DFT results

Compound	Space group	Functional	Bulk modulus [GPa]
Li2BrCl	P4/mmm	PBE	29
Ti3CN2	C2/m, no. 12	PET-MAD-S 1.6 (machine-learned potential)	255
YZnSiN3	Cc, no. 9	PET-OMat-S (machine-learned potential)	151
ScTa2NbRe2	Cm, no. 8	PET-OMAD-S (machine-learned potential)	198
HfInC2	P2/m	PET-OMAD-S (machine-learned potential)	183
Ni2AlAs	Pmc21, no. 26	MACE-MPA-0 (machine-learned potential)	120
ZrTa2Si6	C222, no. 21	PBE	166
Hf5ZrN6	P-6m2, no. 187	PET-OMAD-S (machine-learned potential)	244